{"formula": "amorphous In-Ga-O with In:Ga = 1:1", "case": "Ga atom (neighbours O at 1.82, 1.83, 1.86 and 1.88 Å; nearest metal Ga at 2.78 Å), defect-free quenched configuration #7", "xc": "LAK ΔSCF on r2SCAN geometries", "remark": "not checked against measurements; a learned potential made the glass", "core-level Ga 2p binding-energy shift (relative to its element's mean in the defect-free film) [eV]": -0.06}
{"formula": "gas-phase ligand exchange Pt(MeCp)(CH3)3 + Al(C2H5)3 → Pt(C2H5)(MeCp)(CH3)2 + Al(C2H5)2(CH3)", "xc": "ωB97X-D3(BJ)", "transition-state entropy at 298 K and 1 bar (relative to the separated reactants, singlet path, step 2 of 2) [J/(mol K)]": -241.6, "zero-point contribution to the transition-state enthalpy (relative to the separated reactants, singlet path, step 2 of 2) [kJ/mol]": 13.1}
{"formula": "gaseous SnMe3(SiMe3)", "case": "name: trimethyl(trimethylsilyl)tin", "xc": "binary-encounter-Bethe (BEB) theory on G0W0 levels//ωB97X-D3(BJ)", "remark": "not checked against measurements", "total electron-impact ionization cross section at 70 eV [Å²]": 27.9, "total electron-impact ionization cross section at 100 eV [Å²]": 26.4, "total electron-impact ionization cross section at 200 eV [Å²]": 20.1, "total electron-impact ionization cross section at 500 eV [Å²]": 11.4, "total electron-impact ionization cross section at 1000 eV [Å²]": 6.83}
{"formula": "In-Ga-Zn oxide (amorphous, 10:1:1 metal atomic ratio)", "case": "60 In atoms, defect-free quenched configuration #7", "xc": "r²SCAN", "remark": "not checked against measurements; a learned potential made the glass", "mean initial-state In 1s binding-energy shift (of the 31 bonded to 5 O, relative to the mean of all) [eV]": 0.09, "mean initial-state In 1s binding-energy shift (of the 29 bonded to 6 O, relative to the mean of all) [eV]": -0.09}
{"formula": "Cr at the coincidence interface of Ru(0001) with β-Si3N4(0001)", "case": "one solute atom per 1.58 nm², matched at 25:3 surface cells, rotated by 30°, Si3N4 strained by 2.6% and 2.6%", "xc": "r²SCAN", "remark": "not checked against measurements; an idealized interface, with no sites tried inside the Si3N4; the fracture surfaces are metastable; includes a transfer of charge that parted faces wouldn't have", "free-surface segregation energy from a substitutional site in bulk Ru (negative if bound) (solute on the Si3N4 fracture surface) [eV]": -0.40}
{"formula": "β-Si3N4(0001) functionalized with NH2 at 6.0/nm² and NH at 6.0/nm²", "case": "band of the scissor of NH2 bonded to Si (3 modes per cell) at the reacting site after the step N-H* + Hf(NMe2)4 → N-Hf(NMe2)3* + HNMe2, simulation cell of 1.5 nm²", "xc": "GGA-PBEsol", "remark": "not checked against measurements; the product may have lower forms; rough, from few k-points", "infrared intensity (per cell, summed over both in-plane directions) [km/mol]": 41}
{"formula": "MnCl2(10-14)", "case": "reaction Mn* + 2 Cl* + 2 HI(g) → Mn vacancy + MnI2(g) + 2 HCl(g) at a top Mn atom (originally bonded to 5 Cl), 1.58 nm² cell", "xc": "ωB97M-V//r2SCAN+rVV10", "remark": "r2SCAN+rVV10 missed its lab check on which materials etch", "overall reaction energy per atom removed [eV]": 2.82}
{"formula": "amorphous Ga-Zn-O with Ga:Zn = 1:2", "case": "Ga atom (bonded to 4 O at 1.82 to 1.94 Å), defect-free quenched configuration #4", "xc": "LAK on r2SCAN geometries", "remark": "such values missed their lab check; a learned potential made the glass", "quadrupole coupling C_Q of ⁷¹Ga [MHz]": 24.7}
{"formula": "dissociation of adsorbed Al(CH3)Cl into Al(CH3)* and Cl* on Al-terminated Ni2Al3(10-11)", "xc": "rev-vdW-DF2", "Al-Cl distance in the transition state (breaking bond) [Å]": 2.71, "magnitude of the transition state's imaginary frequency (rigid slab) [cm-1]": 35, "net Bader charge on the adsorbate in the transition state [e]": -0.46, "zero-point correction to the forward barrier [eV]": -0.01}
{"formula": "monoclinic ZrO2", "case": "rhodium incorporated on the zirconium sublattice, defect charge -2, electron spin 1/2, point symmetry ~C1", "xc": "r2SCAN on HSE06 geometries", "remark": "this charge is never the stable one", "net spin on all the O atoms [electrons]": 0.16, "net spin on all the Rh atoms [electrons]": 0.81, "net spin on all the Zr atoms [electrons]": 0.03}
{"formula": "TiO2:Zn,Ta (rutile, 2 Zn_Ti + 4 Ta_Ti in 12 f.u.)", "case": "lowest arrangement found, stress-free, space group Cmmm, the ideal rutile cell's axes a ≤ b, single domain at 0 K and fixed strain", "xc": "r2SCAN+rVV10 with PBEsol's Born charges and ε∞", "remark": "this method missed its lab check; undoped rutile TiO2 comes out much too soft", "permittivity between fields of ±1 MV/cm (along b)": 116, "polarization induced by 1 MV/cm (along b) [μC/cm²]": 10.20, "energy density stored at 1 MV/cm (along b) [J/cm³]": 4.76}
{"formula": "gas-phase EI fragmentation pathway Y(NCO)3 + e⁻ → [Y(NCO)2]⁺ + NCO + 2e⁻", "xc": "PBE0-D3(BJ)//ωB97X-D3(BJ)", "remark": "not checked against measurements", "thermochemical threshold energy at 0 K [eV]": 11.56}
{"formula": "3C-SiC", "sg": "F-43m", "case": "W on Si's site, net spin 1 μB at charge +1 and 2 μB at charge 0", "xc": "DD-r2SCAN", "remark": "such values missed their lab check", "emission width at 0 K (hole capture at charge 0) [eV]": 0.40}
{"formula": "interstitial O near the interface of SiO2 on Si0.75Ge0.25(001) strained to Si", "case": "8.5 Å into the Si0.75Ge0.25 from interface 1, bonded to 2 Si at charge 0", "xc": "r²SCAN", "remark": "one site in one model; shallow levels aren't counted", "stable charge across the gap of Si0.75Ge0.25 [e]": 0.00}
{"formula": "the gas-phase insertion WO2Cl2 + GeH2 → WO2(GeH2Cl)Cl", "xc": "transition-state theory with Eckart tunneling on CCSD(T)//ωB97X-D3(BJ)", "remark": "the same calculation in ωB97M-V missed its lab check on rates; in ωB97M-V at 300 °C it's limited by collisions, so only an upper bound; overstated, as the saddle lies below the reactants; may be far slower at low pressure; its basis overbinds saddles with such heavy atoms, so the barrier is probably too low", "log10 of the rate constant in cm³ molecule⁻¹ s⁻¹ (100 °C, high-pressure limit)": -9.5, "log10 of the rate constant in cm³ molecule⁻¹ s⁻¹ (200 °C, high-pressure limit)": -9.5, "log10 of the rate constant in cm³ molecule⁻¹ s⁻¹ (300 °C, high-pressure limit)": -9.4, "log10 of the rate constant in cm³ molecule⁻¹ s⁻¹ (400 °C, high-pressure limit)": -9.4}
{"formula": "Mn_6 cluster on the clean InP(110) surface", "case": "lowest-energy isomer identified, without surface reaction", "xc": "r2SCAN+rVV10", "remark": "this method missed its lab check; includes a change of depth between the clusters; a larger cell may hold a lower, longer shape; rests on an intact structure that is metastable against reacting with the surface; the flat form isn't level", "energy to split into adsorbed clusters of 4 and 2 atoms [eV]": -0.69, "energy to split into adsorbed clusters of 3 and 3 atoms [eV]": -0.45}
{"formula": "Si(100)-(2×1), with one H on each dimer atom, then modified (H replaced by I: 6.8 per nm²)", "case": "recoil ejection of SiI from the surface, kick along the outward normal to the group SiI as a whole, which has 3 Si-Si bonds to the surface and whose Si lies 2.45 Å below the highest atom, 1.18 nm² cell at 0 K", "xc": "r²SCAN", "remark": "Bader's method divides the host's own bonds unreliably", "Bader charge of the kicked Si (before the kick) [e]": 0.45, "mean Bader charge of the Si bonded to it (before the kick) [e]": 0.15}
{"formula": "thermal ALD of CuAl2 on Al-terminated θ-CuAl2(001) from Cu(hfac)2, then Al(CH3)2Cl, then H2", "case": "doses: 10 Pa for 2 s then 100 Pa for 10 s then 100 Pa for 10 s, with 5 s purges, hfac: hexafluoroacetylacetonate", "xc": "a mean-field microkinetic model on RPBE//rev-vdW-DF2 (worse than guessing on published processes)", "remark": "this model missed its lab check; the precursor already loosens a ligand as it lands; the model has no sink for the precursor's carbon, so any that stays limits growth; saturation is unsure, as dense layers rebuild the surface; the cycles deposit an excess of the co-reactant's metal, with solid Al2O3 favoured; the co-reactant alone keeps depositing its own metal", "net Al growth per cycle (300 °C) [atoms/nm²]": 3.9}
{"formula": "NbN", "sg": "P-6m2", "case": "chromium diffusion by exchange with a vacancy, substitutional on the Nb site, paired with V_Nb", "xc": "optB86b-vdW on r2SCAN geometries", "remark": "not checked against measurements; activation energies built on it missed their lab check", "migration barrier (within the (001) plane) [eV]": 2.69, "upper bound on the migration barrier (in all three dimensions) [eV]": 3.27, "top of the highest hop in which the guest moves (above the lowest guest-vacancy pair) [eV]": 1.93}
{"formula": "the reaction SiI2OH* → SiI2* + OH* on Mo/Si-terminated tetragonal MoSi2(110)", "xc": "rev-vdW-DF2", "remark": "not checked against measurements", "reaction energy (each species adsorbed separately) [eV]": 0.53}
{"formula": "reaction Rh(CH2CHCHCH2)(Cp)* → Rh(Cp)* + CH2CHCHCH2* on Rh(211) precovered with 7.3 CO per nm²", "case": "A = 1.78 nm²", "xc": "harmonic transition-state theory on r2SCAN+rVV10//rev-vdW-DF2", "remark": "the same calculation in rev-vdW-DF2 missed its lab check on clean surfaces' barriers; the saddle has no imaginary mode on a rigid slab; a lower path may have been missed; the slab's lower magnetic state isn't used; may be too fast, as any rise to the separated fragments isn't counted", "log10 of the forward rate constant in s⁻¹ (200 °C)": 11.0, "log10 of the forward rate constant in s⁻¹ (300 °C)": 11.2, "log10 of the forward rate constant in s⁻¹ (400 °C)": 11.4, "log10 of the reaction probability per collision from the gas (300 °C, if the layer doesn't block it)": 0.0}
{"formula": "a single Cr adatom on monolayer MoSe2", "xc": "transition-state theory on PBEsol with r2SCAN+rVV10's prefactor", "remark": "the same calculation in r2SCAN+rVV10 missed its lab check on barriers; a closer site of lower spin may have been missed", "rate per path of hopping in the easiest direction (25 °C) [s⁻¹]": 4.1e+07, "rate per path of hopping in the easiest direction (100 °C) [s⁻¹]": 4.1e+08, "rate per path of hopping in the easiest direction (250 °C) [s⁻¹]": 5.8e+09, "rate per path of hopping in the easiest direction (400 °C) [s⁻¹]": 2.5e+10}
{"formula": "near-interfacial O_i defect in an a-HfO2/a-InGa3Zn2O8 stack", "case": "0.7 Å into a-HfO2 from interface 1, q = +2: 1 O neighbors, q = -2: 2 Hf + 2 Zn neighbors, EF = E_VBM(a-InGa3Zn2O8), O2 molecule reference", "xc": "HSE", "remark": "one site in one model; includes a wider rearrangement of the stack; not checked against measurements", "formation energy (charge -1) [eV]": 3.10, "formation energy (charge -2) [eV]": 4.64}
{"formula": "H transfer to the surface (SiH3CH3* → SiH2CH3* + H*) on the Si-terminated (112) slab of tetragonal WSi2 with a preadsorbed Cl layer of 8.0 atoms nm⁻²", "case": "A = 1.24 nm²", "xc": "rev-vdW-DF2", "remark": "this method missed its lab check on clean surfaces' barriers; the surface itself rearranges; the layer rearranges into a lower form than its reference; the layer has a lower arrangement that the search missed; counts from the reactant's rearranged layer; the top may be too high, as its layer is in a higher form than the reactant's; may include a further rebuilding of the surface", "activation barrier from the adsorbed reactant [eV]": 1.82}